Computed values

revTPSS run on trigonal MoAlGe (P3_212), antimony atom occupying a germanium lattice site (SbGe), 1 in 9 finished: electronic density of states near the Fermi level (within about 0.4 eV) = 0.483 states/eV per atom
DFT-PBE run on trigonal SnSi3(11-20) (P3m1), 6.1 Å film, hydrogen-capped finished: slab thickness between the outermost non-H nuclei = 4.250 Å, shortest distance between non-H atoms = 2.370 Å
DFT-r2SCAN run on FeO (P42/mmc) (remark: not the ground state) finished: magnetization M = 1.95 μB/atom
DFT-PBE run on tetragonal HfZr2CN2(110) (I4mm), 4.6 Å film finished: WF = 2.61 eV
DFT (LDA) run on Ti4Co7Ge6 (Im-3m), neutral Ge-on-Co antisite (6-fold site), 34-atom cell (remark: doubtful) finished: electronic density of states near the Fermi level (within about 0.4 eV) = 0.835 states/eV per atom
PBE0@PBE run on trigonal CaH2O2 (P-3m1) finished: computed lowest direct band-gap energy E_dir = 6.920 eV
rev-vdW-DF2 run on monoclinic SnGe7Se5S3 (Pm) finished: hole effective mass (harmonic mean over directions) = 0.383 mₑ
DFT-PBE run on orthorhombic TaMo(100) (Cmmm), 9.7 Å film finished: WF = 3.87 eV
DFT-PBEsol run on trigonal Ti4Al2CN(10-10) (P-3m1), 10.4 Å film finished: electronic density of states near the Fermi level (within about 0.2 eV) = 0.715 states/eV per atom
PBE+D3 run on NaIn2 (P6/mmm), (10-11) surface, 5.5 Å film finished: WF = 3.36 eV
PET-OMat-S (machine-learned potential) run on tetragonal HfZrN2(001) (I4_1/amd), 9.0 Å film finished: surface energy γ = 1.15 J m-2
DFT-PBEsol run on monoclinic PtSTe (Cm), arsenic atom occupying a tellurium lattice site (AsTe) (site 2 of 3), 1 in 12 finished: energy of substitution = -0.03 eV